Calculated properties

compound	case	method	remark	bond dissociation energy at 0 K [eV]
unimolecular decomposition of AsOF(g) to AsF(g) and O(g)	-	ωB97M-V//ωB97X-D3(BJ)	not checked against measurements	5.47
gas-phase dissociation Ti(SiH3)(OMe)3 → Ti(OMe)3 + SiH3	-	B2GP-PLYP-D3(BJ)//ωB97X-D3(BJ)	not checked against measurements	2.18
gas-phase dissociation HfCpF3 → HfCpF2 + F	-	ωB97M-V//ωB97X-D3(BJ)	not checked against measurements	6.76
gas-phase dissociation Mg(tBu)Cl → MgCl + tBu	-	B2GP-PLYP-D3(BJ)//ωB97X-D3(BJ)	not checked against measurements	2.00
Ru(O₂CH) → Ru + O₂CH (gas phase)	-	B2GP-PLYP-D3(BJ)//ωB97X-D3(BJ)	not checked against measurements; an atom's spin-orbit lowering may be too small	3.89
gas-phase dissociation GaMeI → GaI + CH3	-	PBE0-D3(BJ)//ωB97X-D3(BJ)	not checked against measurements	0.98
Ga–S bond in gas-phase GaS	-	r²SCAN-D4//ωB97X-D3(BJ)	not checked against measurements	3.77
gas-phase dissociation ScCl2(OMe) → ScCl(OMe) + Cl	-	ωB97M-V//ωB97X-D3(BJ)	not checked against measurements	5.23
unimolecular decomposition of SiF₃(g) to SiF₂(g) and F(g)	-	ωB97M-V//ωB97X-D3(BJ)	not checked against measurements	4.27
gas-phase dissociation Si(nPr)Cl2 → Si(nPr)Cl + Cl	-	CCSD(T)//ωB97X-D3(BJ)	not checked against measurements	3.34
gas-phase dissociation ZrCp2Cl2 → ZrCp2Cl + Cl	-	r²SCAN-D4//ωB97X-D3(BJ)	not checked against measurements	4.37
the gas-phase dissociation SnMeCl2 → SnCl2 + CH3	-	ωB97M-V//ωB97X-D3(BJ)	not checked against measurements	0.97
unimolecular decomposition of SiH₃(NC₄H₈)(g) to SiH₂(NC₄H₈)(g) and H(g)	ligand: pyrrolidino	ωB97M-V//ωB97X-D3(BJ)	not checked against measurements	3.79
unimolecular decomposition of AlF(OH)(g) to Al(OH)(g) and F(g)	-	CCSD(T)//ωB97X-D3(BJ)	not checked against measurements	4.63
unimolecular decomposition of RuHF₃(g) to RuHF₂(g) and F(g)	-	B2GP-PLYP-D3(BJ)//ωB97X-D3(BJ)	not checked against measurements; a ground state's spin is unsure	3.12
unimolecular decomposition of SiHClBrI(g) to SiClBrI(g) and H(g)	-	r²SCAN-D4//ωB97X-D3(BJ)	not checked against measurements	3.49
dissociation of gaseous Te(CF₃)Cl into TeCl and CF₃	-	r²SCAN-D4//ωB97X-D3(BJ)	not checked against measurements	1.93
the gas-phase dissociation nPrCOOH → CH3CH2CH2CO2 + H	parent molecule: butyric acid	ωB97M-V//ωB97X-D3(BJ)	not checked against measurements	4.69
unimolecular decomposition of ZrCl₃(NH₂)(g) to ZrCl₂(NH₂)(g) and Cl(g)	-	r²SCAN-D4//ωB97X-D3(BJ)	not checked against measurements	4.99
unimolecular decomposition of C₂H₃Cl(g) to C₂H₃(g) and Cl(g)	parent molecule: chloroethylene	CCSD(T)//ωB97X-D3(BJ)	not checked against measurements	3.98
gas-phase dissociation Ta(iPr)F4 → Ta(iPr)F3 + F	-	B2GP-PLYP-D3(BJ)//ωB97X-D3(BJ)	not checked against measurements	6.10
unimolecular decomposition of CuI₂(g) to CuI(g) and I(g)	-	B2GP-PLYP-D3(BJ)//ωB97X-D3(BJ)	not checked against measurements; the double hybrid and the other functionals disagree	0.70
the gas-phase dissociation BHI2 → BHI + I	-	B2GP-PLYP-D3(BJ)//ωB97X-D3(BJ)	not checked against measurements	3.50
unimolecular decomposition of SnCl₂Br(g) to SnCl₂(g) and Br(g)	-	PBE0-D3(BJ)//ωB97X-D3(BJ)	not checked against measurements	1.44
gas-phase dissociation BH3(NMe3) → BH2(NMe3) + H	-	CCSD(T)//ωB97X-D3(BJ)	not checked against measurements	4.34
gas-phase dissociation AlMe(PH3) → Al(PH3) + CH3	-	ωB97M-V//ωB97X-D3(BJ)	not checked against measurements	2.97
Ir–F bond in gas-phase IrF	-	PBE0-D3(BJ)//ωB97X-D3(BJ)	not checked against measurements; includes a large, rough spin-orbit shift	3.94
gas-phase dissociation GeMe3Br → GeMe2Br + CH3	-	PBE0-D3(BJ)//ωB97X-D3(BJ)	not checked against measurements	3.28
the gas-phase dissociation ZrS2 → ZrS + S	-	CCSD(T)//ωB97X-D3(BJ)	not checked against measurements; a ground state's spin is unsure	5.07
gas-phase dissociation SiMe(OEt)2 → Si(OEt)2 + CH3	-	ωB97M-V//ωB97X-D3(BJ)	not checked against measurements	1.57
unimolecular decomposition of TeCl(NCO)(g) to Te(NCO)(g) and Cl(g)	-	CCSD(T)//ωB97X-D3(BJ)	not checked against measurements	2.54
unimolecular decomposition of TiHF₃(g) to TiF₃(g) and H(g)	-	PBE0-D3(BJ)//ωB97X-D3(BJ)	not checked against measurements	2.26